hydroxylated m-HfO2(-111) with 2.3 terminal OH, 2.3 bridging OH and 2.3 H2O per nm², surface O atom (bonded to Hf, and to Ta of the adsorbate; accepting an H bond from O; 0.3 Å below the adsorbate-free surface's top heavy atom) beside the adsorbed product of the step O-H* + Ta(NMe2)5 → O-Ta(NMe2)4* + HNMe2, at a coverage of 0.76/nm²; r²SCAN ΔSCF on r²SCAN+rVV10 geometries (remark: its lab check passed, but had no case like this; the product may have lower forms); binding energy Eb of the oxygen 1s level with respect to the vacuum level of the surface without adsorbates (calibrated to one measured line) 534.79 eV; O 1s CLS relative to the substrate component 0.05 eV; initial-state contribution to the substrate-referenced oxygen 1s binding-energy shift 0.19 eV; core-hole screening contribution to the O 1s BE shift relative to the substrate signal -0.14 eV
OH-terminated α-cristobalite SiO2(101) bearing 4.9 single Si–OH groups per square nanometer, O atom (in Cl2HOV; bonded to H and V; donating an H bond to O) of the adsorbed product of the step O-VCl3* + H2O → O-VCl2(OH)* + HCl (earlier: VCl4 binds at O-H and loses Cl as HCl), at a coverage of 0.61/nm²; PBEsol ΔSCF on r²SCAN+rVV10 geometries (remark: its lab check passed, but had no case like this; the product may have lower forms); binding energy Eb of the oxygen 1s level with respect to the vacuum level of the surface without adsorbates (calibrated to one measured line) 537.47 eV; O 1s CLS relative to the substrate component -0.47 eV
hydroxylated α-Al2O3(0001), with 15.3 bridging OH per nm², surface O atom (bonded to 2 Al, and to N of the adsorbate; accepting an H bond from O; level with the adsorbate-free surface's top heavy atom) beside reacted atomic N (turned into NH (with H from the slab, on O)), coverage 0.73 per nm²; PBEsol ΔSCF on r²SCAN+rVV10 geometries (remark: its lab check passed, but had no case like this; other products may be lower); binding energy Eb of the oxygen 1s level with respect to the vacuum level of the surface without adsorbates (calibrated to one measured line) 536.71 eV; O 1s CLS relative to the substrate component 2.37 eV
Si(100)-(2×1) with the dangling bond of every dimer atom saturated by one H, O atom (in C2HCoO2; bonded to C; one of 2 alike) of the adsorbed product of the step Si-H* + CoCp(CO)2 → Si-Co(CO)2* + CpH, at a coverage of 0.85/nm²; HSE06 ΔSCF on r²SCAN+rVV10 geometries (remark: its lab check passed, but had no case like this; the product may have lower forms); binding energy Eb of the oxygen 1s level with respect to the vacuum level of the surface without adsorbates (calibrated to one measured line) 537.30 eV
ZnO(10-10) (wurtzite), hydroxylated, with 3.0 terminal OH/nm², 3.0 bridging OH/nm² and 3.0 H2O/nm², surface O atom (bonded to Zn, and to Ti of the adsorbate; 0.1 Å above the adsorbate-free surface's top heavy atom) beside the adsorbed product of the step O-H* + Ti(OiPr)4 → O-Ti(OiPr)3* + iPrOH, at a coverage of 0.75/nm²; HSE06 ΔSCF on r²SCAN+rVV10 geometries (remark: its lab check passed, but had no case like this; the product may have lower forms); binding energy Eb of the oxygen 1s level with respect to the vacuum level of the surface without adsorbates (calibrated to one measured line) 534.59 eV; O 1s CLS relative to the substrate component -0.36 eV
clean Al(111) surface, O atom (bonded to C; one of 2 alike) of intact adsorbed CoCp(CO)2, at a coverage of 0.91/nm²; r²SCAN ΔSCF on r²SCAN+rVV10 geometries (remark: its lab check passed, but had no case like this; partly dissociated, with a bond stretched by over 18%); O 1s binding energy (referenced to the Fermi level, calibrated to one measured line) 532.51 eV
hydroxylated (001) surface of anatase TiO2 with 4.7 terminal OH groups per nm², surface O atom (bonded to H and 2 Ti; 0.9 Å below the adsorbate-free surface's top heavy atom) beside the adsorbed product of the step OH* + MeSO3H → O3SMe* + H2O, at a coverage of 0.78/nm²; PBEsol ΔSCF on r²SCAN+rVV10 geometries (remark: its lab check passed, but had no case like this; the real surface's full reconstruction is left out; the product may have lower forms); binding energy Eb of the oxygen 1s level with respect to the vacuum level of the surface without adsorbates (calibrated to one measured line) 536.76 eV; O 1s CLS relative to the substrate component 1.07 eV
β-Ga2O3 (010) surface without adsorbates, surface O atom (bonded to Ga, and to Si of the adsorbate; 1.1 Å above the adsorbate-free surface's top heavy atom) beside reacted SiCl4 (split into Cl2Si (on O) and 2 × Cl (on Ga)), at a coverage of 0.73/nm²; HSE06 ΔSCF on r²SCAN+rVV10 geometries (remark: its lab check passed, but had no case like this; the surface is metastable, as it has a lower form; other products may be lower); binding energy Eb of the oxygen 1s level with respect to the vacuum level of the surface without adsorbates (calibrated to one measured line) 537.08 eV; O 1s CLS relative to the substrate component 0.78 eV
bare Cu2O (111) substrate, surface O atom (bonded to H, and to Si of the adsorbate; 2.0 Å above the adsorbate-free surface's top heavy atom) beside reacted SiH2(NHtBu)2 (split into C8H21N2Si (on Cu and O) and OH (with O from the slab, with no bond to the surface)), at a coverage of 0.81/nm²; r²SCAN ΔSCF on r²SCAN+rVV10 geometries (remark: its lab check passed, but had no case like this; another termination may be more stable; the surface is metastable, as it has a lower form; includes a rearrangement of the slab; other products may be lower); binding energy Eb of the oxygen 1s level with respect to the vacuum level of the surface without adsorbates (calibrated to one measured line) 536.94 eV; O 1s CLS relative to the substrate component 1.21 eV; initial-state contribution to the substrate-referenced oxygen 1s binding-energy shift -0.57 eV; core-hole screening contribution to the O 1s BE shift relative to the substrate signal 1.78 eV
hydroxyl-terminated bixbyite In2O3(111) with 3.4 bridging OH groups per square nanometer, O atom (in C2F3O2; bonded to C, and to In of the surface; one of 2 alike) of the adsorbed product of the step OH* + CF3COOH → O2CCF3* + H2O, at a coverage of 0.56/nm²; r²SCAN ΔSCF on r²SCAN+rVV10 geometries (remark: its lab check passed, but had no case like this; the product may have lower forms); binding energy Eb of the oxygen 1s level with respect to the vacuum level of the surface without adsorbates (calibrated to one measured line) 536.71 eV; O 1s CLS relative to the substrate component 2.84 eV; initial-state contribution to the substrate-referenced oxygen 1s binding-energy shift 1.34 eV; core-hole screening contribution to the O 1s BE shift relative to the substrate signal 1.50 eV
clean Cu(100) surface, O atom (bonded to N, and to Cu of the surface) of intact adsorbed N2O, at a coverage of 0.99/nm²; r²SCAN ΔSCF on r²SCAN+rVV10 geometries (remark: at best metastable, as a reacted form is lower); O 1s binding energy (referenced to the Fermi level, calibrated to one measured line) 530.14 eV
bare (001) surface of monoclinic ZrO2, O atom (in C5H7O2; bonded to C, and to Zr of the surface; accepting an H bond from O) of reacted acetylacetone (enol) (split into C5H7O2 (on Zr) and H (on O)), at a coverage of 0.93/nm²; r²SCAN ΔSCF on r²SCAN+rVV10 geometries (remark: its lab check passed, but had no case like this; the surface is metastable, as it has a lower form; other products may be lower); binding energy Eb of the oxygen 1s level with respect to the vacuum level of the surface without adsorbates (calibrated to one measured line) 537.76 eV; O 1s CLS relative to the substrate component 2.08 eV; initial-state contribution to the substrate-referenced oxygen 1s binding-energy shift 1.23 eV; core-hole screening contribution to the O 1s BE shift relative to the substrate signal 0.85 eV